Simulation summary

Calculations on a silicon dopant on a gallium site in In3GaAs4 [No. 160] (1 in every 4 substituted) with r2SCAN (remark: doubtful) yield a substitution energy of 1.42 eV.
Calculations on a gallium dopant on a cadmium site in CdHg2ZnTe4 [No. 82] (1 in every 4 substituted) with PET-OMAD-S (machine-learned potential) yield a substitution energy of 0.27 eV.
Calculations on an indium dopant on a titanium site in SrTiO3 [No. 160] (1 in every 7 substituted) with revPBE (remark: doubtful: it includes the strain energy of another functional's geometry) yield a substitution energy of 7.27 eV.
With r2SCAN, we obtain for Sb substituting for Se (next to 2 Ge and 1 Sn) in SnGeSe4 [P2/m] (1 in 16) (remark: doubtful: it includes the strain energy of another functional's geometry) a substitution energy of 0.96 eV.
Calculations on an antimony dopant on a hafnium site in a sheet of HfTiSe4 (1 in every 6 substituted) with PBEsol yield a substitution energy of 3.72 eV.
Calculations on Ti substituting for Ta in TaNbP2 [Imm2] (1 in 9) with PBEsol yield a substitution energy of -0.31 eV.
With r2SCAN, we obtain for a ruthenium dopant on an osmium site in ThOs2Si2 [No. 139] (1 in every 10 substituted) a substitution energy of -0.45 eV.
With SevenNet-l3i5 (machine-learned potential), we obtain for an antimony dopant on a gallium site in In3GaAlP5 [No. 160] (1 in every 4 substituted) a substitution energy of 1.21 eV.
With PET-MAD-S 1.6 (machine-learned potential), we obtain for an antimony dopant on a cadmium site in CdInAlO4 [No. 74] (1 in every 4 substituted) a substitution energy of 1.80 eV.
With RPBE, we obtain for Al substituting for Si (site 1 of 2) in HfSiC2 [P3m1] (1 in 8) (remark: doubtful: it includes the strain energy of another functional's geometry) a substitution energy of 0.90 eV.
Calculations on an indium dopant on a germanium site in MgGeN2 [No. 156] (1 in every 9 substituted) with PBE yield a substitution energy of 1.09 eV.
Calculations on a mercury dopant on a lithium site (site 2 of 2) in Li4AgCl5 [No. 166] (1 in every 12 substituted) with PBE yield a substitution energy of 3.82 eV.
Calculations on Co substituting for Si (next to 1 Ge and 3 Si) in GeSi3 [Cmcm] (1 in 24) with PBEsol yield a substitution energy of 1.45 eV.
With PET-OMat-S (machine-learned potential), we obtain for a silver dopant on a copper site in Al2Cu [No. 164] (1 in every 9 substituted) a substitution energy of 0.34 eV.
Calculations on a cadmium dopant on an indium site in HgInGaTe4 [No. 82] (1 in every 5 substituted) with SevenNet-0 (machine-learned potential) yield a substitution energy of 0.10 eV.
Calculations on an oxygen dopant on a carbon site in CrMoCN [No. 187] (1 in every 8 substituted) with r2SCAN yield a substitution energy of -2.31 eV.
With SevenNet-0 (machine-learned potential), we obtain for a gallium dopant on an indium site (next to 3 As and 1 Sb) in CuPt-ordered In2AsSb (1 in every 14 substituted) a substitution energy of -0.03 eV.
Calculations on a barium dopant on a strontium site (10-fold site) in Sr4As2O [No. 139] (1 in every 20 substituted) with PBEsol+D3(BJ) (remark: doubtful: it includes the strain energy of another functional's geometry) yield a substitution energy of -0.03 eV.
Calculations on a palladium dopant on a nickel site in V3Co2NiSi3 [No. 156] (1 in every 4 substituted) with MACE-MPA-0 (machine-learned potential) yield a substitution energy of 0.36 eV.
With r2SCAN+D3(BJ)-ATM, we obtain for Sb substituting for Pt in TiPtSe4 [P-3m1] (1 in 6) (remark: doubtful: it includes the strain energy of another functional's geometry) a substitution energy of 0.94 eV.
Calculations on a tellurium dopant on a selenium site in SnSSe [No. 10] (1 in every 8 substituted) with PBE+D3 (remark: doubtful: it includes the strain energy of another functional's geometry) yield a substitution energy of 0.56 eV.
With PBE, we obtain for a zirconium dopant on a titanium site in TiTaC2 [No. 166] (1 in every 7 substituted) (remark: doubtful: it includes the strain energy of another functional's geometry) a substitution energy of 0.29 eV.
Calculations on a phosphorus dopant on an oxygen site (4-fold site) in HfO2 [No. 61] (1 in every 32 substituted) with SevenNet-l3i5 (machine-learned potential) yield a substitution energy of 7.80 eV.
With PET-OMat-S (machine-learned potential), we obtain for an antimony dopant on a germanium site in ZnGeN2 [No. 156] (1 in every 9 substituted) a substitution energy of 2.13 eV.
Calculations on a lithium dopant on a zinc site in Mg3ZnO4 [No. 65] (1 in every 4 substituted) with PBE yield a substitution energy of 0.25 eV.
Calculations on a zirconium dopant on a hafnium site in HfSnS4 [No. 156] (1 in every 4 substituted) with LDA (remark: doubtful: it includes the strain energy of another functional's geometry) yield a substitution energy of 0.00 eV.
With PBE+rVV10L, we obtain for an arsenic dopant on a tellurium site (next to 3 W) in WMoTe4 [No. 187] (1 in every 16 substituted) (remark: doubtful: it includes the strain energy of another functional's geometry) a substitution energy of 0.60 eV.
Calculations on an aluminum dopant on a silicon site (site 2 of 3) in NbSi3C4 [No. 156] (1 in every 12 substituted) with PET-OMat-S (machine-learned potential) yield a substitution energy of 0.41 eV.
With LAK, we obtain for an indium dopant on a cadmium site in CdAl2S4 [No. 141] (1 in every 4 substituted) (remark: doubtful: it includes the strain energy of another functional's geometry) a substitution energy of 1.58 eV.
With PET-OMAD-S (machine-learned potential), we obtain for a gallium dopant on a silicon site (next to 3 Ge and 1 Si) in Si5Ge3 [No. 215] (1 in every 20 substituted) a substitution energy of 0.10 eV.
Calculations on a carbon dopant on a nitrogen site in willemite-II Si3N4 (1 in every 16 substituted) with PET-OMat-S+D3(BJ) (machine-learned potential) yield a substitution energy of 3.26 eV.
With PBE, we obtain for Ga substituting for Al in chalcopyrite CuAlS2 [I-42d] (1 in 8) a substitution energy of 0.95 eV.